Calculated properties

## PtPd8Sn2 (Immm), (001) surface, 17.8 Å film
r2SCAN+SOC results
remark: doubtful: it includes the strain energy of another functional's geometry
surface energy: 1.4 J/m²

## Hf3Se (I-4), (100) surface, 10.8 Å film
PBEsol results
surface energy: 1.9 J/m²